Compound; Symmetry; Case; Functional; Remark; Result
InGaZnO4 quenched into the amorphous state at 3 K ps⁻¹; -; "O atom (neighbours Ga at 1.84 Å (which has 4 O), Zn at 1.94 Å (4 O), In at 2.14 Å (6 O); 3.08 Å from the defect) at an O vacancy (charge +2; the missing O was bonded to 1 Ga and 2 Zn; nearest metals Ga at 2.0 Å, Zn at 2.1 Å, Zn at 2.7 Å, Ga at 3.1 Å and Ga at 3.1 Å)"; r2SCAN with a full core hole; "such values missed their lab check; a learned potential made the glass; the structure isn't a minimum in HSE06; includes a lasting rearrangement of the glass"; "shift of the onset of the O K-edge absorption (relative to the same atom without the defect) -0.38 eV; shift of the centroid of the O K-edge absorption (relative to the same atom without the defect) -0.09 eV"
W interstitial embedded within the layer of free-standing single-layer Janus 2H-WSSe; -; -; rev-vdW-DF2; "the same atoms are lower as another defect; a charge between them is left out, and may be lower; such values missed their lab check"; "transition level above valence band (0/-2) 1.97 eV; transition level below conduction band (0/-2) -0.22 eV; transition level relative to the vacuum level (0/-2) -3.67 eV"
amorphous SiO2 slab bearing 4.1 OH per square nanometer of surface; -; loss peak (mostly the Si-O stretch of O bonded to Hf and Si) in the infrared difference spectrum (after less before, reacting groups only, field normal to the surface, 20 cm-1 line width) of the step O-H* + O-Hf(NEtMe)3* → (O)2Hf(NEtMe)2* + HNEtMe (earlier: Hf(NEtMe)4 binds at O-H and loses NEtMe as HNEtMe), cell area 1.5 nm²; r2SCAN+rVV10; "not checked against measurements; one small patch, and a learned potential made the glass; the product may have lower forms"; infrared intensity lost (per cell, as that of one line of the same height) 150 km/mol
the aqueous cleavage of the Ti-N bond of Ti(OOH)(OH)2-NHTi(OH)3 (a cluster model of titanium nitride in peroxide) by OH⁻; -; 3 further explicit waters, etchant at 1 mol/L, hydrolysis; r2SCAN-D4/SMD//B3LYP-D4; "this method missed its lab check; the metal has fewer neighbors than in many solids, so may react far more easily than its film; the metal may hold too few waters; ωB97M-V's barriers on metals are below measured ones; forms with a further bridge, which can be much lower, were left out"; "Gibbs energy barrier at 25 °C (largest rise from the reactants or any minimum reached first) 2.5 kJ/mol; log10 of the Eyring rate per bond in s⁻¹ (25 °C, 1 mol/L of etchant) 12.3"
the gas-phase dissociation Ti(NMe2)(OH)3 → Ti(NMe2)(OH)2 + OH; -; -; ωB97M-V//ωB97X-D3(BJ); not checked against measurements; bond dissociation energy at 0 K 4.44 eV
MoSi2; I4/mmm; self-supporting film (orientation (110), thickness 1.36 nm), 6-atomic-layer-thick film; PBEsol on rescaled r2SCAN geometries; -; density of states at the Fermi level 0.342 states/(eV atom)
substitutional Cl at the O site in a-InGaZnO with In:Ga:Zn = 3:1:1; -; O site originally coordinated by Ga (1.87 Å) and three In (2.18, 2.25 and 2.30 Å); DD-PBE0; "a learned potential made the glass; not checked against measurements; one site in one model"; "reaction energy of filling the O vacancy (negative if favourable) (from ½Cl2, charge 0 when empty and +1 when filled, Fermi level at the conduction band minimum) -0.84 eV; reaction energy of filling the O vacancy (negative if favourable) (from ½Cl2, charge +2 when empty and +1 when filled, Fermi level at the conduction band minimum) -1.71 eV"
monoclinic HfO2; P21/c; Mo on Hf's site, net spin 0 μB at charge +2 and 1 μB at charge +1; DD-r2SCAN; "the host also self-traps holes; such values missed their lab check"; "vertical emission energy if radiative (hole capture at charge +1) 1.29 eV; vertical photoionization energy (hole release from charge +2) 3.23 eV"